Simulation summary

Formula & System & Method & Remark & Result \\
\hline
argutite (GeO$_2$) & Cd$_{Ge}$ defect, charge 0, spin 1, about D2h symmetry, nucleus: O with 2 Ge at 1.84 to 1.87 Å and 1 Cd at 2.06 Å, 2.06 Å from the atom with the most spin, mean of 4 alike & r2SCAN on HSE06 geometries & in a test radical the isotropic part was over 25% off the all-electron value & isotropic ¹⁷O hyperfine coupling a -25.4 MHz; axial ¹⁷O hyperfine coupling b (A∥ = a + 2b) -19.7 MHz \\
hydroxylated monoclinic ZrO$_2$(001), with 7.5 bridging OH per nm², after replacing 5.6 OH per nm² by Br & 1.07 nm² cell & r2SCAN+rVV10 & - & mean Bader charge (added Br bonded to 2 Zr) -0.64 e; mean Br-Zr bond length (added Br bonded to 2 Zr) 2.777 Å \\